Zr_Hf in Hf-V-Fe compound Hf2V3Fe (No. 166) (substituted fraction x = 1/8) was studied in DFT-PBEsol, where its density of states within about 0.4 eV of the Fermi energy equals 1.034 states/eV per atom. Within DFT-HSE06, neutral V_Al in Y-Cu-Al compound Y3Cu2Al (No. 123) (supercell of 24 atoms) is found to have a density of states within about 0.4 eV of the Fermi energy of 0.592 states/eV per atom. Pd2PtB2 (C2) was studied in DFT (LDA), where its density of states within about 0.4 eV of the Fermi energy equals 0.165 states/eV per atom. Within vdW-DF, the Co-Cu-In compound CoCu2In3 (No. 12) is found to have a density of states within about 0.4 eV of the Fermi energy of 0.417 states/eV per atom.